Computed values

According to r2SCAN+D3(BJ), cubic Pt3Zr has an E_f of -1.12 eV/atom. Experiment gives Pt3Zr (P63/mmc) a formation enthalpy of -552 kJ/mol (298 K).
At the LDA level, Ir on the Ta site in B-tantala (1 in 8) (remark: doubtful: it includes the strain energy of another functional's geometry) shows a ΔE_sub of 8.83 eV.